DFT results

CrTa4W3 (space group P4/mmm) / r²SCAN / net magnetization: 0.09 μ_B/atom
CoCuNiSi (space group F-43m) / r²SCAN / imaginary part of the interband dielectric function at 3 eV: 8.6 / imaginary part of the interband dielectric function at 5 eV: 7.2